Formula, Space group, System, Theory, Result
ordered AgIn₀.₅Ga₀.₅O₂, P3̄m1, conduction electrons, HSE06 with spin–orbit coupling, S at carrier concentration 1e+18 cm⁻³ and T = 900 K -500 μV/K; S at carrier concentration 1e+19 cm⁻³ and T = 900 K -305 μV/K; S at carrier concentration 1e+20 cm⁻³ and T = 900 K -131 μV/K
iron ruthenium phosphide (FeRuP₄), P2/m, conduction electrons, HSE06 with spin–orbit coupling, S at carrier concentration 1e+18 cm⁻³ and T = 900 K -627 μV/K; S at carrier concentration 1e+19 cm⁻³ and T = 900 K -487 μV/K; S at carrier concentration 1e+20 cm⁻³ and T = 900 K -293 μV/K; S at carrier concentration 1e+21 cm⁻³ and T = 900 K -130 μV/K
Sr₆YAl(BO₃)₆, R3̄, conduction electrons, r2SCAN with spin–orbit coupling, S at carrier concentration 1e+18 cm⁻³ and T = 900 K -556 μV/K; S at carrier concentration 1e+19 cm⁻³ and T = 900 K -359 μV/K; S at carrier concentration 1e+20 cm⁻³ and T = 900 K -175 μV/K; S at carrier concentration 1e+21 cm⁻³ and T = 900 K -51 μV/K
PtGeO4, C2/m, holes, r2SCAN with spin–orbit coupling, S at carrier concentration 1e+18 cm⁻³ and T = 900 K 847 μV/K; S at carrier concentration 1e+19 cm⁻³ and T = 900 K 649 μV/K; S at carrier concentration 1e+20 cm⁻³ and T = 900 K 451 μV/K; S at carrier concentration 1e+21 cm⁻³ and T = 900 K 254 μV/K